First-principles data

low-density a-InGaZnO₄ (ρ = 5.53 g/cm³), Ga atom (bonded to 5 O at 1.87 to 2.06 Å), melt-quench model no. 1, without defects | r2SCAN with semicore states (remark: such values missed their lab check; a learned potential made the glass; the sign means little, as η is near 1) | gallium-71 quadrupolar coupling C_Q: 18.3 MHz
Ga₂O₃ in the amorphous state, Ga atom (bonded to 5 O; 2.88 Å from the defect) at an O vacancy holding one H (charge +1; as H on metal; the missing O was bonded to 3 Ga; nearest metals Ga at 1.8 Å, Ga at 2.0 Å, Ga at 2.9 Å, Ga at 3.0 Å and Ga at 3.4 Å) | HSE06 on r2SCAN geometries (remark: such values missed their lab check; a learned potential made the glass) | gallium-71 quadrupolar coupling C_Q: 14.0 MHz
amorphous indium gallium zinc oxide with an atomic ratio of In:Ga:Zn = 4:2:3, Ga atom (bonded to 4 O; 3.61 Å from the defect) at interstitial H (charge -1; as H on metal; nearest metals Zn at 1.7 Å, In at 2.0 Å, Zn at 2.4 Å, Ga at 3.2 Å and In at 3.2 Å) | LAK on r2SCAN geometries (remark: such values missed their lab check; a learned potential made the glass; usually not the lowest form at this charge) | gallium-71 quadrupolar coupling C_Q: 15.8 MHz